First-principles data

- wurtzite AlN in P63mc, Sc on Al's site next to a vacancy of N, charge -1, spin 1, about Cs symmetry: HSE06 net unpaired spin on all aluminum atoms combined 0.92 electrons, net unpaired spin on all nitrogen atoms combined 0.42 electrons, net unpaired spin on all scandium atoms combined 0.66 electrons
- α-Al2O3 in R-3c, Pt(Al), net charge -1, spin quantum number 1, approx. C3 local symmetry: DD-PBE0 on HSE06 geometries net unpaired spin on all aluminum atoms combined 0.00 electrons, net unpaired spin on all oxygen atoms combined 0.61 electrons, net unpaired spin on all platinum atoms combined 1.39 electrons